Computed values

Within EAM (force field), FeAg4Pd2Cu2 (space group Cm) is found to have a transverse speed of sound in a polycrystal of 1.959 km/s and an elastic Debye temperature of 266.5 K.
the Ca₃N₃W(0001) surface (space group P6₃/m) (10.0 Å thick) was studied in PBEsol, where its work function equals 2.85 eV.